compound; symmetry; case; theory; remark; result
interstitial O near the interfaces of Hf0.5Zr0.5O2 on an interfacial SiO2 layer on Si(001); -; 0.3 Å into the amorphous Hf0.5Zr0.5O2 from interface 2, the first interface of SiO2 with Hf0.5Zr0.5O2, bonded to 1 Hf + 1 O + 1 Zr at charge 0, bonded to 1 Si + 1 Zr at charge -2; HSE06 hybrid DFT; one site in one model; "net spin polarization N↑ − N↓ in charge state 0 0.00 μB; minimum bond length at the O atom (O–O bond), charge state 0 1.441 Å; net atomic charge on the O atom from IAO population analysis, charge state 0 -0.39 e"
clean alpha-Al2O3 (1-102); -; "etch step (*Cl)2(*O)2AlCl → the surface without it + AlCl3(g) (AlCl3 leaving; once the site has reacted with 3 HCl), 1.22 nm² supercell"; r²SCAN+rVV10; "not checked against measurements; a lower path may exist; other bonds change too; the products lie above the transition state; the saddle covers only part of the step"; overall barrier height (greatest energy of any state above any preceding one, desorption steps included) 2.98 eV
α-GaN; -; B–Li defect pair (BGa–LiGa), charge -1, C1 symmetry, local vibrational mode: the 6th highest of 9, in a phonon gap; r2SCAN meta-GGA; its lab check passed, but had no case like this; "ω_harm 437 cm⁻¹; harmonic vibrational frequency with the defect's ¹¹B replaced by ¹⁰B 442 cm⁻¹; mode wavenumber in the harmonic approximation (one N 1.60 Å from the defect's B labelled as ¹⁵N rather than ¹⁴N) 433 cm⁻¹"
the gas-phase ligand exchange HfF4 + SiH(CH3)3 → HfHF3 + SiF(CH3)3; -; -; CCSD(T)//ωB97X-D3(BJ); not checked against measurements; enthalpy change from reactants to products at 298 K 61.4 kJ mol⁻¹
the reaction cyclo[CCHCHCHCHCH]* → cyclo[CCCHCHCHCH]* + H* on Ru/Si-terminated CsCl-type RuSi(110) precovered with 12.3 Si per nm²; -; 0.97 nm² cell; optB88-vdW//rev-vdW-DF2; "not checked against measurements; the surface itself rearranges"; reaction energy E_rxn, non-interacting separate adsorbates -0.28 eV
orthorhombic ScSi; #63; randomly located silicon vacancy defects (V_Si), 12% of Si sites or 6.2 defects per 100 total sites, initial magnetic moments parallel, no phonons, isotropic average; r²SCAN + Kubo-Greenwood on PBEsol geometries; "over 15% unsure, as the sampled cells differ; from only two cells; this functional tends to overestimate metals' moments; relaxed without spin"; "single-spin-channel residual resistivity ρ0 (spin parallel to the initial magnetisation) 240 μΩ cm; residual resistivity ρ_↓ of the spin channel antiparallel to the initial magnetic moments 240 μΩ cm"
sinoite (Si2N2O); -; B–O defect pair (BSi–ON), charge +1, spin 1/2, about C1 symmetry, nucleus: O with 2 Si at 1.61 to 1.66 Å, 2.73 Å from the atom with the most spin; r²SCAN on HSE06 geometries; -; "e²qQ/h for ¹⁷O -5.13 MHz; integrated spin magnetization in the atom's Voronoi volume 0.025 electrons"
gas-phase dissociative ionization e⁻ + Rh(CO)(PMe3) → Rh(PMe3) + CO⁺ + 2 e⁻; -; -; CCSD(T)//ωB97X-D3(BJ); not checked against measurements; reaction threshold energy from thermochemistry at 0 K 15.78 eV
monoclinic ZrO2; P21/c; C on O's site next to N on O's site, charge +3, on the O site with 3 Zr at 2.05 to 2.16 Å; r2SCAN meta-GGA; -; "net atomic charge from Bader analysis for one Zr atom 3.0 Å from the center of the defect 2.65 e; net atomic charge from Bader analysis for one Zr atom 3.1 Å from the center of the defect 2.65 e; average partial charge from Bader analysis of 2 oxygen atoms 3.2 Å away from the defect center -1.29 e; net atomic charge from Bader analysis for one O atom 3.5 Å from the center of the defect -1.35 e; net atomic charge from Bader analysis for one Zr atom 3.5 Å from the center of the defect 2.65 e; net atomic charge from Bader analysis for one O atom 3.6 Å from the center of the defect -1.30 e"
Ge; #227; ordered alloy formed by replacing 1 out of every 16 Ge atoms with Al, electrically neutral F-43m cell of Ge15Al, shear loading along [11-2] on (111), fully relaxed apart from the imposed shear; RPBE; -; "shear stress based on instantaneous area at a shear strain γ of 1.4% 0.39 GPa; shear stress based on instantaneous area at a shear strain γ of 3.5% 0.98 GPa; shear stress based on instantaneous area at a shear strain γ of 7% 1.90 GPa; shear stress based on instantaneous area at a shear strain γ of 10.5% 2.78 GPa; shear stress based on instantaneous area at a shear strain γ of 14% 3.53 GPa; shear stress based on instantaneous area at a shear strain γ of 17.5% 4.14 GPa"
α-cristobalite SiO2(101) with 4.9 NH2 per nm²; -; etch step (*O)3SiF + HF(g) + H2O(g) → (*O)2SiF2 + *OH + H2O(g) (HF breaking the Si-O back bond, with H2O as the proton's relay), 1.63 nm² cell; HSE06-D3(BJ)//r²SCAN+rVV10; "r2SCAN+rVV10 missed its lab check on barriers; the surface is metastable, as it has a lower form"; "transition-state energy relative to the separated reactants 0.28 eV; activation energy of the reverse reaction starting from the adsorbed products 0.57 eV"
excess Mo atom in non-crystalline TeO2; -; net charge +2, mean of per-cell minimum-energy sites; r2SCAN meta-GGA; a learned potential made the glass; "q_Bader(Mo) 2.84 e; total spin magnetic moment 0.0 μB"
Rh; Fm-3m; solute Mo on the (111) surface, unreconstructed, with the B step (close-packed, with a triangular microfacet), on the vicinal (332) surface with terraces 12.3 Å wide, one Mo per 8.0 Å of step, with Mo in place of a top-layer Rh atom at the step's foot; DFT (PBEsol); -; "height h above the ideal (unrelaxed) step edge -2.10 Å; Δx from the unrelaxed step edge (+x towards the lower terrace) 0.79 Å; nearest Mo–Rh separation 2.56 Å"
β-Si3N4(0001) functionalized with 6.0 NH2 and 6.0 NH per square nanometer; -; reaction N-H* + TiBr4 → N-TiBr3* + HBr (first ligand exchange), 1.50 nm² surface cell; rev-vdW-DF2//r²SCAN+rVV10; "r2SCAN+rVV10 missed its lab check on barriers; a lower path may exist"; "Ea, measured from an intermediate 0.81 eV; transition-state energy relative to the separated reactants 0.05 eV; activation energy of the back reaction from an intermediate 0.18 eV; overall kinetic barrier (largest E_later − E_earlier over all pairs of states, counting desorption) 0.81 eV"
P21/c monoclinic phase of HfO2 with Lu dopants at 6.25% of cation sites and charge-neutralizing O vacancies at 1.56% of sites; -; polar-phase (111) in-plane lattice, ε∥ = +2%, this phase in its lowest-energy epitaxial orientation, single quasirandom Hf30Lu2O63 supercell; DFT (PBEsol); not checked against measurements; "shortest lattice parameter of the pseudocubic cell 4.944 Å; bpc (apc ≤ bpc ≤ cpc) 5.110 Å; long-axis lattice parameter of the pseudocubic cell 5.308 Å"
cubic C; #227; S–S defect pair (SC–SC), charge +1, spin 1/2, about C2h symmetry, nucleus: C with 4 C at 1.53 to 1.57 Å, 2.55 Å from the atom with the most spin, mean of 4 alike; HSE06 hybrid DFT; -; "¹³C isotropic hyperfine parameter a_iso 6.46 MHz; ¹³C anisotropic hyperfine parameter b (A∥ = a + 2b) 0.70 MHz; integrated spin magnetization in the atom's Voronoi volume 0.004 electrons; PAW-sphere s spin population of the atom 0.001 electrons; spin-up minus spin-down p occupation in the atom's PAW sphere -0.002 electrons"